First-principles data

At the PBEsol level, the neutral point defect v_N in Ni2SrSi2N (I4/mmm) (30-atom simulation cell, with respect to the elemental phases) shows an energy of formation of 2.56 eV.